First-principles data

[a collision-limit estimate on PBE0-D3(BJ) with Lindemann falloff] gas-phase reaction CH3N(CH3)CHCH2 → CH3N(CH2)CHCH2 + H (remark: not checked against measurements): log10 of an upper bound on the rate constant in s⁻¹ (300 °C, in 100 Pa of N2) = -16.1
[a collision-limit estimate on CCSD(T)//PBE0-D3(BJ) with Lindemann falloff] gas-phase reaction MoO2(acac)2 → MoO(acac)2 + O, acac: acetylacetonate (remark: not checked against measurements; a ground state's spin is unsure; the products need a change of spin): log10 of an upper bound on the rate constant in s⁻¹ (300 °C, in 100 Pa of N2) = -30.8